| Compound | System | Functional | Remark | Result |
|---|---|---|---|---|
| amorphous ZrO₂ film on amorphous Al₂O₃ | Zr atom (bonded to 7 O at 2.12 to 2.36 Å; 1.9 Å from the defect's centre; 2.6 Å into the amorphous ZrO2 from the interface) at an O vacancy (charge 0; 4.2 Å into the amorphous ZrO2 from the interface) in a stack | HSE06 ΔSCF | atoms' shifts narrowly missed their lab check; one small model of the interface; includes a wider rearrangement of the stack | defect-induced shift in the Zr 3d binding energy of the same atom -1.69 eV |
| reaction Hf(N(CH3)2)3(Cp)* → Hf(N(CH3)2)3* + (Cp)* on Si-terminated HfSi(210) (axes b < c < a) | - | harmonic transition-state theory on rev-vdW-DF2 | this method missed its lab check on barriers; DFT didn't follow the whole path | log10(kf/s⁻¹) at 200 °C 7.8; log10(kf/s⁻¹) at 300 °C 8.7; log10(kf/s⁻¹) at 400 °C 9.3; log₁₀(k_−1/s⁻¹), reverse step, per site with θ = 1 for each reacting adsorbate, T = 300 °C -5.3; log10 of the reaction probability per incident gas molecule at 300 °C 0.0 |
| monoclinic HfO₂ | Si–Si defect pair (SiHf–SiHf), charge -1, spin 1/2, about C1 symmetry, nucleus: Si with 3 O at 1.67 to 1.70 Å, part of the defect and with the most spin | PBEsol on HSE06 geometries | this charge is never the stable one; the isotropic part lacks core polarization | isotropic hyperfine interaction with the ²⁹Si nucleus -1533 MHz; anisotropic part b of the silicon-29 hyperfine interaction (where A∥ = a + 2b) -52.8 MHz |
| SiO2 on 4H-SiC(1-100) | Si atom (bonded to 3 O at 1.65 to 1.72 Å; 1.5 Å from the defect's centre; 5.5 Å into the amorphous SiO2 from the interface) at an O vacancy (charge 0; 4.6 Å into the amorphous SiO2 from the interface) in a stack | PBEsol ΔSCF on HSE06 geometries | atoms' shifts narrowly missed their lab check; one small model of the interface; the frozen core made Si's shifts 12% too large in test molecules; includes this model's interface dipole | Si 2p CLS vs. the mean BE inside defect-free 4H-SiC 2.14 eV; initial-state part of ΔEB(Si 2p) w.r.t. the mean EB of interior sites in 4H-SiC with the defect absent 1.52 eV; core-hole relaxation contribution to the Si 2p chemical shift vs. the defect-free 4H-SiC interior average 0.62 eV |
| amorphous In-Ga-Zn-O (In:Ga:Zn = 1:4:1) | O atom (bonded to 3 Ga at 1.80 to 2.18 Å), defect-free quenched configuration #7 | r2SCAN with semicore states | such values missed their lab check; a learned potential made the glass | C_Q (e²qQ/h) of ¹⁷O 5.37 MHz |
| gaseous Te(NEt2)(OH)⁻ | doublet, anion of: (diethylamido)(hydroxo)tellurium | ωB97X-D3(BJ) | - | Hirshfeld charge on Te -0.10 e; sum of Hirshfeld atomic charges over the diethylamido ligand -0.49 e; net Hirshfeld charge of the hydroxide ligand -0.41 e; spin population (Hirshfeld) of the tellurium atom 0.61; NEt2 Hirshfeld spin population 0.23; Hirshfeld fragment spin population ρ_spin of the hydroxo ligand 0.15 |
| zinc-blende GaP | O–O defect pair (OP–OP), charge +2, atom: P with 4 Ga at 2.35 to 2.43 Å, 3.7 Å from the defect | HSE06 ΔSCF on r2SCAN geometries | such values missed their lab check, which had only other elements; one k-point can split like atoms by about 0.3 eV | ΔEB(P 2p) relative to the perfect crystal 0.60 eV |
| clean adatom/rest-atom reconstructed Si(111)-(2×2) after uptake of 5.9 HBr/nm² | removal of one surface atom as SiBr4(g), 1.53 nm² surface cell | rev-vdW-DF2//r2SCAN+rVV10 | not checked against measurements; a rebuilt layer, which a real surface needn't reach; an upper bound | ΔE_rem (minimum over sites found, any ligands supplied by the surface) 3.05 eV |
| interstitial H near the Al₂O₃/In₀.₅Ga₀.₅As(110) interface | 0.2 Å into the amorphous Al2O3 from interface 2, the lower (110) face of In0.5Ga0.5As against Al2O3, bonded to 1 As at charge +1, bonded to 1 Al + 1 Ga at charge -1, Fermi level at the VBM of In0.5Ga0.5As, against H2 molecules | HISS | one site in one model; not checked against measurements | E_form(q = +1) -0.62 eV |
| CH₂CHCHCCH₂* dissociating to CH₂CCHCCH₂* + H* on Al/Cu-terminated η2-CuAl(001) (b < c < a) | - | harmonic transition-state theory on RPBE//rev-vdW-DF2 | - | log10(kf/s⁻¹) at 200 °C -1.6; log10(kf/s⁻¹) at 300 °C 1.0; log10(kf/s⁻¹) at 400 °C 2.8; log₁₀(k_−1/s⁻¹), reverse step, per site with θ = 1 for each reacting adsorbate, T = 300 °C 5.8; log10 of the reaction probability per incident gas molecule at 300 °C -6.4 |
| amorphous In-Ga-Zn-O (In:Ga:Zn = 3:1:1) | In atom (neighbours O at 2.14, 2.17, 2.25, 2.25 and 2.28 Å; H at 1.84 Å; nearest metal Ga at 3.02 Å; 1.84 Å from the defect) at an O vacancy holding two H (charge +2; as one H on metal and a hydroxyl; the missing O was bonded to 4 In; nearest metals In at 2.1 Å, In at 2.5 Å, In at 2.6 Å, In at 3.1 Å and In at 3.7 Å) | DFT (r2SCAN) | not checked against measurements; a learned potential made the glass; without the cell's charged background, about 0.2 eV higher per unit of positive charge; with the core hole its sign may differ | initial-state In 1s core-level binding energy shift relative to the In average in the defect-free film 0.08 eV; change in the atom's initial-state In 1s binding energy on introducing the defect 0.04 eV |
| Co interstitial in a-Hf₂Si₂O₅N₂ | averaged over cells with only the lowest-energy site of each counted | DFT (r2SCAN) | not checked against measurements; a learned potential made the glass | trap level Et − Ev (+2/+1) 1.84 eV; trap level Et − Ev (+1/0) 2.18 eV; acceptor ionization energy (0/-1) 2.59 eV |
| amorphous Ga-Zn-O with Ga:Zn = 2:1 | Zn atom (bonded to 4 O at 1.91 to 2.07 Å), defect-free quenched configuration #8 | LAK on r2SCAN geometries | such values missed their lab check; a learned potential made the glass | C_Q (e²qQ/h) of ⁶⁷Zn -14.8 MHz |
| RhCl(CO)₂ adsorbed on Rh(211) with an Cl precoverage of 5.6 nm⁻² | surface cell area 1.07 nm² | optB88-vdW//rev-vdW-DF2 | the same calculation in rev-vdW-DF2 missed its lab check on clean surfaces; the layer rearranges into a higher form than its reference, and a lower one may exist; an adsorbed state may be short-lived; it may split as it lands | ΔE_ads relative to the clean surface (positive = weaker adsorption) 1.22 eV |
| interstitial H near the SiO₂/Si(111) interface | d = 2.0 Å from interface 1 into a-SiO₂, bonding: 1 O (q = +1), 1 Si (q = -1) | TASK | one site in one model; shallow levels aren't counted; its rebonding leaves an atom further out short of a bond; the defect moves or rebonds away from this site | stable charge state throughout the Si band gap 0.00 e |
| β-Si₃N₄(0001) surface with 6.0 NH₂ groups and 6.0 NH groups per nm² | etch step (*N)2(*NH)Si(CF3) + HCl(g) → (*N)2(*NH)SiCl + CHF3(g) (HCl replacing CF3), 1.50 nm² surface cell | HSE06-D3(BJ)//r2SCAN+rVV10 | r2SCAN+rVV10 missed its lab check on barriers; a higher saddle may lie on the way; a proton is already shared or passed in the adsorbed state | E(TS) − E(adsorbed reactants) 3.15 eV |